We ran PBE0-D3(BJ)//ωB97X-D3(BJ) on the gas-phase dissociative electron attachment e⁻ + Zn(allyl)Me → Zn(allyl)⁻ + CH3 (remark: not checked against measurements) and found that its 0 K thermochemical limit for the reaction is 1.78 eV.
When the gas-phase dissociative electron attachment e⁻ + Si(iBu)Cl2 → SiCl2 + iBu⁻ is calculated with CCSD(T)//ωB97X-D3(BJ) (remark: not checked against measurements), the 0 K thermochemical limit for the reaction is 1.83 eV.
We ran CCSD(T)//ωB97X-D3(BJ) on the gas-phase dissociative electron attachment e⁻ + PhEt → CH2Ph + CH3⁻ (parent molecule: ethylbenzene) (remark: not checked against measurements) and found that its 0 K thermochemical limit for the reaction is 3.26 eV.
When the BH(CO)⁺ + H + 2e⁻ channel in electron ionization of gaseous BH₂(CO) is calculated with B2GP-PLYP-D3(BJ)//ωB97X-D3(BJ) (remark: not checked against measurements), the 0 K thermochemical limit for the reaction is 12.94 eV.
When electron-attachment-induced NCO loss from gas-phase MoCl₅(NCO) giving MoCl₅⁻ is calculated with B2GP-PLYP-D3(BJ)//ωB97X-D3(BJ) (remark: not checked against measurements), the 0 K thermochemical limit for the reaction is -1.87 eV.
When the gas-phase dissociative ionization e⁻ + RhCp(OH2) → Rh(OH2) + Cp⁺ + 2 e⁻ is calculated with ωB97M-V//ωB97X-D3(BJ) (remark: not checked against measurements; a ground state's spin is unsure), the 0 K thermochemical limit for the reaction is 11.61 eV.
When the gas-phase dissociative electron attachment e⁻ + Ti(NMe2)(OH)2 → Ti(NMe2)(OH) + OH⁻ is calculated with PBE0-D3(BJ)//ωB97X-D3(BJ) (remark: not checked against measurements), the 0 K thermochemical limit for the reaction is 3.56 eV.
We ran r2SCAN-D4//ωB97X-D3(BJ) on the gas-phase dissociative electron attachment e⁻ + BCl2(NHtBu) → BCl(NHtBu)⁻ + Cl (remark: not checked against measurements) and found that its 0 K thermochemical limit for the reaction is 4.50 eV.
We ran ωB97M-V//ωB97X-D3(BJ) on the dipolar dissociation (DD) channel e⁻ + GeClI → I⁻ + [GeCl]⁺ + e⁻ (gas phase) (remark: not checked against measurements) and found that its 0 K thermochemical limit for the reaction is 7.03 eV.
When the gas-phase dissociative electron attachment e⁻ + SbMe3 → SbMe2⁻ + CH3 is calculated with r2SCAN-D4//ωB97X-D3(BJ) (remark: not checked against measurements), the 0 K thermochemical limit for the reaction is 1.52 eV.
When the MoF₂⁺ + Cl + 2e⁻ channel in electron ionization of gaseous MoF₂Cl is calculated with CCSD(T)//ωB97X-D3(BJ) (remark: not checked against measurements), the 0 K thermochemical limit for the reaction is 12.96 eV.
When electron-attachment-induced SH loss from gas-phase SiH₃(SH) giving SiH₃⁻ is calculated with r2SCAN-D4//ωB97X-D3(BJ) (remark: not checked against measurements), the 0 K thermochemical limit for the reaction is 2.29 eV.
We ran PBE0-D3(BJ)//ωB97X-D3(BJ) on the gas-phase dissociative ionization e⁻ + Ge(CH2SiMe3)Cl3 → Ge(CH2SiMe3)Cl2 + Cl⁺ + 2 e⁻ (remark: not checked against measurements) and found that its 0 K thermochemical limit for the reaction is 16.91 eV.
We ran PBE0-D3(BJ)//ωB97X-D3(BJ) on the gas-phase dissociative electron attachment e⁻ + nOctSH → CH3CH2CH2CH2CH2CH2CH2CH2S⁻ + H (parent molecule: 1-octanethiol) (remark: not checked against measurements) and found that its 0 K thermochemical limit for the reaction is 1.69 eV.
We ran CCSD(T)//ωB97X-D3(BJ) on dissociative electron attachment to gas-phase AlBr₂I yielding AlBrI⁻ + Br (remark: not checked against measurements) and found that its 0 K thermochemical limit for the reaction is 1.57 eV.
We ran CCSD(T)//ωB97X-D3(BJ) on the gas-phase dissociative ionization e⁻ + TiCl(NH2)2 → TiCl(NH2)⁺ + NH2 + 2 e⁻ (remark: not checked against measurements) and found that its 0 K thermochemical limit for the reaction is 11.36 eV.
When the Co(CO)⁺ + Br + 2e⁻ channel in electron ionization of gaseous CoBr(CO) is calculated with r2SCAN-D4//ωB97X-D3(BJ) (remark: not checked against measurements), the 0 K thermochemical limit for the reaction is 11.41 eV.
We ran r2SCAN-D4//ωB97X-D3(BJ) on the dipolar dissociation (DD) channel e⁻ + ZrCl₃I → I⁻ + [ZrCl₃]⁺ + e⁻ (gas phase) (remark: not checked against measurements) and found that its 0 K thermochemical limit for the reaction is 8.21 eV.
When the gas-phase dissociative ionization e⁻ + PH2(SiMe3) → PH2⁺ + SiMe3 + 2 e⁻ is calculated with PBE0-D3(BJ)//ωB97X-D3(BJ) (remark: not checked against measurements), the 0 K thermochemical limit for the reaction is 13.13 eV.
When dissociative attachment (e + Pd(OH) → OH⁻ + Pd, gas phase) is calculated with r2SCAN-D4//ωB97X-D3(BJ) (remark: not checked against measurements), the 0 K thermochemical limit for the reaction is 1.00 eV.
We ran CCSD(T)//ωB97X-D3(BJ) on the gas-phase dissociative ionization e⁻ + SnClBr3 → SnBr3 + Cl⁺ + 2 e⁻ (remark: not checked against measurements) and found that its 0 K thermochemical limit for the reaction is 16.40 eV.
When the gas-phase dissociative ionization e⁻ + BH2(NMe2) → BH(NMe2) + H⁺ + 2 e⁻ is calculated with ωB97M-V//ωB97X-D3(BJ) (remark: not checked against measurements), the 0 K thermochemical limit for the reaction is 18.03 eV.
When the gas-phase ion-pair formation e⁻ + AlMe(NEt2) → Al(NEt2)⁺ + CH3⁻ + e⁻ is calculated with ωB97M-V//ωB97X-D3(BJ) (remark: not checked against measurements), the 0 K thermochemical limit for the reaction is 9.16 eV.
When the gas-phase dissociative ionization e⁻ + SeBr(NH2) → SeBr + NH2⁺ + 2 e⁻ is calculated with ωB97M-V//ωB97X-D3(BJ) (remark: not checked against measurements), the 0 K thermochemical limit for the reaction is 13.62 eV.
We ran CCSD(T)//ωB97X-D3(BJ) on the CrCl₃⁺ + O + 2e⁻ channel in electron ionization of gaseous CrOCl₃ (remark: not checked against measurements; some of this molecule's thresholds have a large triples correction) and found that its 0 K thermochemical limit for the reaction is 14.48 eV.
When the gas-phase ion-pair formation e⁻ + Cu(acac)(NCMe) → Cu(NCMe)⁺ + acac⁻ + e⁻ (NCMe: acetonitrile, acac: acetylacetonato) is calculated with ωB97M-V//ωB97X-D3(BJ) (remark: not checked against measurements), the 0 K thermochemical limit for the reaction is 6.83 eV.
We ran B2GP-PLYP-D3(BJ)//ωB97X-D3(BJ) on the gas-phase ion-pair formation e⁻ + Ru(allyl)(CO)2 → Ru(CO)2⁺ + allyl⁻ + e⁻ (remark: not checked against measurements) and found that its 0 K thermochemical limit for the reaction is 10.45 eV.
When the gas-phase dissociative ionization e⁻ + S(OH)(OiPr) → S(OiPr) + OH⁺ + 2 e⁻ is calculated with B2GP-PLYP-D3(BJ)//ωB97X-D3(BJ) (remark: not checked against measurements), the 0 K thermochemical limit for the reaction is 15.90 eV.
We ran B2GP-PLYP-D3(BJ)//ωB97X-D3(BJ) on the reaction IrH(CO)₂(g) + e⁻ → IrH(CO)⁻(g) + CO⁺(g) + e⁻ (remark: not checked against measurements; includes a large, rough spin-orbit shift) and found that its 0 K thermochemical limit for the reaction is 14.13 eV.
When the gas-phase dissociative ionization e⁻ + Mo(CO)3(PH3) → Mo(CO)2(PH3) + CO⁺ + 2 e⁻ is calculated with ωB97M-V//ωB97X-D3(BJ) (remark: not checked against measurements), the 0 K thermochemical limit for the reaction is 16.03 eV.
We ran CCSD(T)//ωB97X-D3(BJ) on the electron-induced gas-phase heterolysis of Ta(SH)₃ to Ta(SH)₂⁺ and SH⁻ with rearrangement of the cation (remark: not checked against measurements; a ground state's spin is unsure; the neutral has a lower form) and found that its 0 K thermochemical limit for the reaction is 7.70 eV.
We ran CCSD(T)//ωB97X-D3(BJ) on the gas-phase reaction e + PtH → Pt⁺ + H + 2e (remark: not checked against measurements) and found that its 0 K thermochemical limit for the reaction is 12.34 eV.